First-principles data

Compound  Space group  Case  Functional  Remark  Result  experimental value
Au4GaHf  -  (100) thin film, thickness ≈ 7 Å, indexed as {110} in the underlying tetragonal cell, Ag substituted for the outermost Au  BEEF-vdW  -  work function φ 4.7 eV  -
Hf7TiC8  R-3m  W substituting for Hf (site 2 of 4), 1 in 21  r²SCAN+SOC  -  electronic DOS in a window of about ±0.4 eV centered on the Fermi energy 0.160 states/eV per atom  -
NiO4V  Imma, orthorhombic  titanium-for-vanadium substitution, substituted fraction x = 1/6  r²SCAN+rVV10  doubtful: it includes the strain energy of another functional's geometry  substitutional energy -0.5 eV  -
B8MgTa3  P6/mmm, hexagonal  calcium-for-magnesium substitution, substituted fraction x = 1/4  DFT (r2SCAN)  -  electronic DOS in a window of about ±0.4 eV centered on the Fermi energy 0.224 states/eV per atom  -
AuCu3Pd2 (110)  P4/mmm, tetragonal  6.4 Å thick film  DFT (PBEsol)  -  surface energy σ 1.6 J/m^2  -
Au6In2Pd (100)  C2/m, monoclinic  8.9 Å thick film  TM  -  work function φ 4.5 eV  -
AlRh2Sc3  P4/mmm, tetragonal  -  DFT (r2SCAN)  -  lattice parameter a 3.249 Å; unit-cell parameter c 9.932 Å; mass density 5.822 g cm⁻³; average nearest-neighbour interatomic distance 2.800 Å; shortest interatomic distance 2.767 Å  -
PdNi2Al3  P4/mmm  (110) surface, 10.3 Å film  HSE03  doubtful: it includes the strain energy of another functional's geometry  surface energy σ 1.6 J/m^2  -
Co2FeNi2Pt5  P2/m, monoclinic  -  hybrid DFT (HSE06)  -  electronic DOS in a window of about ±0.2 eV centered on the Fermi energy 0.308 states/eV per atom; spin polarization near E_F -29.09 %; maximum local spin moment 3.552 μB  -
chalcopyrite copper aluminum ditelluride  -  -  DFT (r2SCAN)  -  C44 37.01 GPa; polycrystalline Poisson's ratio ν (Hill average) 0.289; longitudinal wave speed c_L in a polycrystal 4.194 km s⁻¹; transverse elastic wave velocity in the polycrystal 2.286 km s⁻¹; Debye temperature derived from elastic moduli 251.8 K  Debye temperature 303 K (chalcopyrite)
tin (0001)  P63/mmc, hexagonal  H-terminated 7.6 Å slab  DFT (r2SCAN)  -  ionization potential 4.8 eV  -
InAl2P2As  P63mc  Ge substituting for As, 1 in 8  r²SCAN+D3(BJ)-ATM  -  substitutional energy 1.4 eV  -
MoNb5Ti2  I4/mmm, tetragonal  tantalum-for-niobium substitution (8-fold site), 20% Ta substitution  DFT (r2SCAN)  -  lattice parameter a 4.608 Å; unit-cell parameter c 13.15 Å; average nearest-neighbor distance at the 8-coordinate dopant site 2.797 Å; relative variation of the volume per atom 0.156 %  -
Al9CoMoNb  P312, trigonal  zinc-for-aluminum substitution (site 3 of 4), substituted fraction x = 1/27  DFT (LDA)  -  electronic DOS in a window of about ±0.4 eV centered on the Fermi energy 0.706 states/eV per atom  -
ZrW2O8  -  N substituting for O (1-fold site) in a sheet, 1 in 24  DFT (PBEsol)  -  ionization potential 7.8 eV  -
CaSb  P63/mmc, hexagonal  -  DFT (LDA)  -  average volume per atom 30 Å³ per atom  -